First-principles data

compound & symmetry & case & functional & largest lasting moment of a d shell in the paramagnet [μB] & largest instantaneous moment of a d shell [μB] & mass enhancement of the quasiparticles \\
\hline
BaRh$_2$GeAs & No. 107 & (001) in-plane biaxial strain of +3% & PBEsol+DMFT & 0.076 & 1.189 & 1.085 \\